First-principles data

| compound | symmetry | method | result |
|---|---|---|---|
| Al2GaV5 | I4/mmm, no. 139 | r²SCAN | shortest Al–Al bond length 2.61 Å; closest V–Ga contact distance 2.61 Å; shortest V–V bond length 2.61 Å |
| D03 Fe3Co | Fm-3m | r²SCAN | elastic stiffness constant C11 300 GPa; elastic stiffness constant C12 154 GPa; elastic stiffness constant C44 124 GPa |
| InZnBa3 | Cmcm, no. 63 | r²SCAN+rVV10 | small-sphere absorption in water over the 400–700 nm range 36 μm²/μm³; small-sphere absorption in water over the 700–1350 nm range 7.1 μm²/μm³ |
| Mn5Ir | Cmmm | r²SCAN | bare plasma frequency ωpl 3.28 eV; root-mean-square Fermi velocity 3.86 ×10⁵ m/s; resistivity–mean free path product (ρλ) 19.1 ×10⁻¹⁶ Ω m²; minimum unscreened plasma frequency 2.21 eV; largest principal plasma frequency 3.96 eV; figure of merit ρλ along the optimal transport axis 13.6 ×10⁻¹⁶ Ω m² |
| PbInNa | P4/nmm, no. 129 | r²SCAN | average volume per atom 30.1 Å³/atom |
| MgFr2Te2 | Ibam, no. 72 | r²SCAN+rVV10 | theoretical E_gap 2.35 eV |
| InCaCs2Sb2 | Ibam, no. 72 | r²SCAN+rVV10 | E_form -0.72 eV atom⁻¹ |
| AlCuPdLa | R3m, no. 160 | r²SCAN | ħω_p (intraband, unscreened) 4.92 eV; smallest eigenvalue of the unscreened plasma frequency tensor 3.19 eV; energy of the lowest plasmon mode 12.18 eV; plasmonic quality factor −ε1/ε2 at 633 nm 0.60; solar absorptance αs (opaque) 38 %; luminous transmittance T_lum for a 10 nm thin film 41 % |
| Al2ZnZr3 | P4/mmm, no. 123 | r²SCAN | small-sphere absorption in water over the 400–700 nm range 15 μm²/μm³; small-sphere absorption in water over the 700–1350 nm range 6.2 μm²/μm³ |
| TiTlNa2Cl6 | P1, no. 1 | r²SCAN+U+rVV10 shifted to the HSE06 gap | long-wavelength refractive index 1.80; high-frequency relative permittivity 3.25; index of refraction n for 589 nm light 1.85; long-wavelength birefringence 0.019; Δn at 589 nm 0.023; photon energy at which the direct absorption coefficient reaches 1 μm⁻¹ 2.81 eV |
| PdPtAgAu | R3m | HSE | theoretical E_gap 0.00 eV |
| C14H8N2O8 | P-1, no. 2 | r²SCAN+SOC | VB spin splitting 0.00 meV; linear-in-k valence-band spin-splitting parameter 0.00 eV Å; magnitude of the conduction-band spin splitting 0.00 meV; spin-splitting coefficient α for conduction electrons 0.00 eV Å |
| Al2Cu4Ti3 | P-3m1, no. 164 | r²SCAN | EFG tensor eigenvalue Vzz for Al -0.84 ×10²¹ V/m²; aluminum electric field gradient (EFG) asymmetry parameter 0.00; magnitude of e²qQ/h at the Al site 2.97 MHz; highest ν_NQR(Al) 0.890 MHz |
| Pt2CoTi3 | P4/mmm, no. 123 | r²SCAN | bandwidth of hyperbolic dispersion 0.00 eV; avg. Im ε_inter for λ from 800 to 2500 nm 47 |
| Ga2PbO4 | Ama2, no. 40 | r²SCAN | elastic stiffness constant C11 113 GPa; elastic stiffness constant C12 41.5 GPa; elastic stiffness constant C13 37.2 GPa; elastic stiffness constant C22 105 GPa; elastic stiffness constant C23 43.7 GPa; elastic stiffness constant C33 142 GPa |
| TmNa3Cl6 | R-3, no. 148 | r²SCAN+rVV10 | me* 4.90 m0 |